Calculated properties

| Crystal | Space group | System | Functional | Remark | Result |
|---|---|---|---|---|---|
| clean AlN(10-10) slab | - | surface N atom (bonded to 4 Al; 0.1 Å below the adsorbate-free surface's top heavy atom) beside reacted TaCl5 (split into Cl4Ta (on Al and N) and Cl (on Al)), adsorption density 1.08 nm⁻² | r²SCAN on r²SCAN+rVV10 geometries | other products may be lower | Bader charge of N (ground state) -2.38 e; Bader charge of N (with the core hole, counting its charge) -1.75 e |
| Si2N2O | Cmc21 | C on N's site next to N on O's site, charge +2, atom: N with 1 C at 1.34 Å and 2 Si at 1.76 to 1.86 Å, part of the defect | r²SCAN | - | Bader charge of N (ground state) -1.66 e |
| TiN(111) with a complete NH monolayer at the would-be N positions | - | N atom (in NH3, which has no bond to the surface; bonded to 3 H; accepting an H bond from N, donating an H bond to N) of reacted NH2 (turned into NH3 (with H from the slab, with no bond to the surface)), adsorption density 1.08 nm⁻² | r²SCAN on r²SCAN+rVV10 geometries | an idealized termination; other products may be lower | Bader charge of N (ground state) -1.26 e |
| single N atom inserted into amorphous W2C | - | in one cell, at the highest saddle of the easiest endless path, with nearby atoms W 1.88, W 1.96, W 2.15, W 2.16 Å away | r²SCAN | a learned potential made the glass | Bader charge of N -1.43 e; rough partial volume of N 8.3 Å³; largest displacement of a host atom (one of W) 0.32 Å |
| clean monoclinic HfO2(-111) surface | - | N atom (bonded to 3 F, and to Hf of the surface) of intact adsorbed NF3, adsorption density 0.76 nm⁻² | r²SCAN on r²SCAN+rVV10 geometries | at best metastable, as a reacted form is lower | Bader charge of N (ground state) 0.84 e |
| beta-Si3N4 (0001) (clean surface) | - | N atom (bonded to 2 C and Sn; N-C 1.44 Å, N-Sn 2.04 Å) of intact adsorbed Sn(NMe2)4, adsorption density 0.67 nm⁻² | r²SCAN on r²SCAN+rVV10 geometries | the surface is metastable, as it has a lower form | Bader charge of N (ground state) -1.31 e; Bader charge of N (with the core hole, counting its charge) -1.20 e; adsorbate's gain of Bader electrons with the core hole (which overstates the charge transfer) 0.21 |